DFT results

Task: estimate the GGA-PBE result for alpha-cristobalite silicon dioxide(001) surface in P41212, #92 (thickness t = 5.3 Å).
Answer: electron affinity χ 4.58 eV
Experimentally, SiO2 (amorphous) has an electron affinity of 0.9 eV (300 K, approximate).

Task: estimate the r2SCAN meta-GGA result for the (110) surface of zinc-blende GaAs in F-43m (4.1 Å film).
Answer: electron affinity χ 3.68 eV
Measurements on the (110) surface of GaAs (F-43m) find an electron affinity of 4.07 eV (single crystal, (110) face, photoelectric threshold minus gap).

Task: estimate the HSE06 hybrid DFT result for trigonal SnSi3(11-20) surface in P3m1, #156 (12.2-Å-thick slab passivated with hydrogen).
Answer: electron affinity χ 3.32 eV

Q: What does r2SCAN meta-GGA give for orthorhombic In3Ga2P3As2(010) surface in Imm2, #44 (thickness t = 4.0 Å)?
A: The electron affinity χ is 3.64 eV.